r²SCAN gives YGe in I41/amd a single-crystal elastic constant C11 of 119 GPa, a single-crystal elastic constant C12 of 103 GPa, a single-crystal elastic constant C13 of 31.7 GPa, a single-crystal elastic constant C33 of 178 GPa, a single-crystal elastic constant C44 of 23.1 GPa and a single-crystal elastic constant C66 of 92.1 GPa.
r²SCAN gives La12Fe6Ge in Im-3 a single-crystal elastic constant C11 of 45.7 GPa, a single-crystal elastic constant C12 of 30.5 GPa and a single-crystal elastic constant C44 of 14.3 GPa.
r²SCAN predicts that Sc6ZrAl in Cmmm has a single-crystal elastic constant C11 of 67.6 GPa, a single-crystal elastic constant C12 of 56.2 GPa, a single-crystal elastic constant C13 of 59.1 GPa, a single-crystal elastic constant C22 of 101 GPa, a single-crystal elastic constant C23 of 26.9 GPa and a single-crystal elastic constant C33 of 107 GPa.
r²SCAN+rVV10 predicts that Ba3P2Se8 in P2_1/c has a single-crystal elastic constant C46 of 1.0 GPa.
r²SCAN+rVV10 predicts that La4SiPSe2 in P2/m has a single-crystal elastic constant C11 of 123 GPa, a single-crystal elastic constant C12 of 37.9 GPa, a single-crystal elastic constant C13 of 51.1 GPa, a single-crystal elastic constant C22 of 124 GPa, a single-crystal elastic constant C23 of 51.8 GPa and a single-crystal elastic constant C33 of 105 GPa.
r²SCAN+U predicts that Sr6InCr(BO3)6 in R-3 has a single-crystal elastic constant C11 of 150 GPa, a single-crystal elastic constant C12 of 53.5 GPa, a single-crystal elastic constant C13 of 66.3 GPa, a single-crystal elastic constant C33 of 218 GPa, a single-crystal elastic constant C44 of 52.9 GPa and a single-crystal elastic constant C14 of 0.8 GPa.
r²SCAN gives löllingite (iron diarsenide) a single-crystal elastic constant C44 of 86.2 GPa, a single-crystal elastic constant C55 of 152 GPa and a single-crystal elastic constant C66 of 164 GPa.
r²SCAN predicts that K2NaLuF6 in Fm-3m has a single-crystal elastic constant C11 of 95.2 GPa, a single-crystal elastic constant C12 of 18.4 GPa and a single-crystal elastic constant C44 of 17.7 GPa.
r²SCAN+U predicts that Ca2MnSbO6 in P-1 has a single-crystal elastic constant C11 of 250 GPa, a single-crystal elastic constant C12 of 103 GPa, a single-crystal elastic constant C13 of 99.5 GPa, a single-crystal elastic constant C22 of 260 GPa, a single-crystal elastic constant C23 of 101 GPa and a single-crystal elastic constant C33 of 301 GPa.
r²SCAN+U predicts that β-lithium vanadyl phosphate has a single-crystal elastic constant C44 of 74.2 GPa, a single-crystal elastic constant C55 of 76.6 GPa and a single-crystal elastic constant C66 of 50.4 GPa.
r²SCAN+U gives HoFeO3 (holmium orthoferrite) in Pnma a single-crystal elastic constant C11 of 345 GPa, a single-crystal elastic constant C12 of 151 GPa, a single-crystal elastic constant C13 of 149 GPa, a single-crystal elastic constant C22 of 282 GPa, a single-crystal elastic constant C23 of 129 GPa and a single-crystal elastic constant C33 of 313 GPa.
r²SCAN predicts that alpha-PdBi2 in C2/m has a single-crystal elastic constant C44 of 22.7 GPa, a single-crystal elastic constant C55 of 11.4 GPa, a single-crystal elastic constant C66 of 21.6 GPa, a single-crystal elastic constant C15 of -1.0 GPa, a single-crystal elastic constant C25 of -1.3 GPa and a single-crystal elastic constant C35 of -1.7 GPa.